Simulation summary

With mBEEF, we obtain for a Fe dopant on a Ti site (Fe_Ti) in cubic NbTi₃N₄ (Pm-3m) (on 1 of 12 sublattice sites) (remark: doubtful: it includes the strain energy of another functional's geometry) a substitution energy of 3.36 eV.

Calculations on a neutral Li interstitial (Liᵢ) in orthorhombic Sr₂SiS₄ (Ama2) (28-atom cell, μi = μi(pure element)) with r²SCAN+D3(BJ)-ATM yield a formation energy of 0.39 eV.

Calculations on a Zn dopant on an In site (Zn_In) (site 4 of 6) in rhombohedral AlIn₆P₇ (R3m) (x_Zn = 16.7%) with r²SCAN yield a lattice constant a of 4.087 Å, a lattice constant c of 69.90 Å, a mean distance from the doped site to its 4 nearest neighbours of 2.416 Å and a change in volume per atom of -3.582 %.

With r²SCAN, we obtain for a neutral vacancy on the Ag sublattice (V_Ag) in tetragonal AgNiLaSi₂ (P4/nmm) (30-atom cell, μi = μi(pure element)) a formation energy of 1.47 eV.

With HSE, we obtain for a neutral native Si interstitial (Siᵢ) in rhombohedral CoLa₂Si (R3m) (28-atom cell, μi = μi(pure element)) (remark: doubtful: it includes the strain energy of another functional's geometry) a formation energy of -0.71 eV.

Calculations on tetragonal Ag₄NaCl₅ (I4/mmm) with mTASK yield a mean electron effective mass of 0.35 m_e.

With TASK, we obtain for a (0001) film of Ir (about 13 Å thick) a work function of 5.19 eV.

Calculations on tetragonal Au₈Rh (I4/mmm) with r²SCAN yield a density of states within about 0.4 eV of the Fermi level of 0.540 states/eV per atom.

Calculations on La4As2SbBi (P2/m) with TM yield a density of states within about 0.4 eV of the Fermi level of 0.201 states/eV per atom.

Calculations on a Co dopant on a Bi site (Co_Bi) in trirutile Bi₂MgO₆ (on 1 of 8 sublattice sites) with r²SCAN+rVV10 yield a substitution energy of 1.97 eV.

With r²SCAN, we obtain for Cs substituting for Ra (5-fold site) in Ra2CaBi2 (Cc) (1 in 12) a lattice constant a of 5.283 Å, a lattice constant b of 19.94 Å, a lattice constant c of 9.059 Å, a mean distance from the doped site to its 5 nearest neighbours of 3.943 Å and a change in volume per atom of 1.051 %.

Calculations on a neutral vacancy on the Sc sublattice (V_Sc) (site 2 of 3) in orthorhombic GaSc₅N₆ (Pmmm) (48-atom cell, μi = μi(pure element)) with r²SCAN-L (remark: doubtful: it includes the strain energy of another functional's geometry) yield a formation energy of 9.27 eV.

With r²SCAN+SOC, we obtain for a neutral N interstitial (Nᵢ) in rhombohedral MoW₇ (R-3m) (32 atoms/cell) a density of states within about 0.4 eV of the Fermi level of 0.478 states/eV per atom.

With HSE, we obtain for a Cl dopant on an I site (Cl_I) in rhombohedral CaCsI₃ (R-3c) (on 1 of 18 sublattice sites) a mean distance from the doped site to its 2 nearest neighbours of 2.710 Å.

Calculations on a neutral vacancy on the La sublattice (V_La) (next to 2 As and 4 Se) in orthorhombic La₂AsSe (Pmmn) (32 atoms/cell) with LDA yield a density of states within about 0.4 eV of the Fermi level of 0.295 states/eV per atom.

With HSE, we obtain for the (110) surface of tetragonal CoSc₂Mg₂ (I4/mmm) (8.8 Å thin film) a spin polarisation near the Fermi level of 18.51 % and a largest spin moment on one atom of 1.676 μB.

With GGA-PBEsol, we obtain for a Nb dopant on a W site (Nb_W) (site 1 of 3) in monoclinic MoW₃Ta₃ (Cm) (on 1 of 12 sublattice sites) a density of states within about 0.4 eV of the Fermi level of 0.668 states/eV per atom.

Calculations on a Be dopant on a Zn site (Be_Zn) in tetragonal Zn₂SiO₄ (I-42d) (on 1 of 8 sublattice sites) with BEEF-vdW (remark: doubtful: it includes the strain energy of another functional's geometry) yield a substitution energy of -1.99 eV.

Calculations on V substituting for Co in CoPt3 (Pm-3m) (1 in 8) with GGA-PBEsol (remark: doubtful) yield a lattice constant a of 3.834 Å, a mean distance from the doped site to its 12 nearest neighbours of 2.706 Å and a change in volume per atom of 0.320 %.

Calculations on monoclinic Cd₂BeMgTe₄ (Cm) with GGA-PBEsol yield a lowest optical phonon at the zone centre (negative if imaginary) of 30.85 cm⁻¹.

With vdW-DF2, we obtain for cubic In₂La₆C (Fm-3m) a density of states within about 0.4 eV of the Fermi level of 1.091 states/eV per atom.

With HSE, we obtain for the (101) surface of tetragonal Sn₄Cu (P4/nbm) (8.6 Å thin film) a theoretical band gap of 0.00 eV.

Calculations on rock-salt BaO with rev-vdW-DF2 yield a formation energy of -2.78 eV/atom. Measurements on it find a formation enthalpy of -553.5 kJ/mol.

With r²SCAN, we obtain for Ag substituting for Au (14-fold site) in LaScAu4In2 (R-3m) (1 in 16) a lattice constant a of 4.815 Å, a lattice constant c of 25.63 Å, a mean distance from the doped site to its 14 nearest neighbours of 3.133 Å and a change in volume per atom of 0.078 %.